Simulation summary

Formula; Symmetry; System; Method; Remark; Mean tensile surface stress (τ11 + τ22)/2 [N/m]
RbPrTe₄ (rubidium praseodymium telluride); P4/nbm; (100)-oriented surface, top layer 2 Te, then RbPr; r2SCAN+rVV10; 4f levels left out; 0.6
InGeSe₃; P-31m; (10-12)-oriented surface, top layer Se, then Se, InGe, Se and Se; r2SCAN+rVV10; -; 0.3
Ba₇Al₄Sb₉ (barium aluminum antimonide); Pmmn; (110)-oriented surface, top layer a half layer of Sb, then Ba; r2SCAN+rVV10; -; 0.6
MgZr₂N (magnesium zirconium nitride); R-3m; (10-11)-oriented surface, top layer a half layer of Mg, then Zr; r2SCAN; -; 1.7